| Crystal | Case | Functional | Remark | Migration barrier in the easiest direction minus the bulk's, plus the segregation energy [eV] |
|---|---|---|---|---|
| diffusion of the Si vacancy along the coincidence interface of tetragonal MoSi2(110) with bcc Ta(110) | matched at 3:7 surface cells, rotated by 24.7°, Ta strained by 1.4% and -3.1% | PBEsol | the same calculation in r2SCAN missed its lab check; an idealized interface | 0.07 |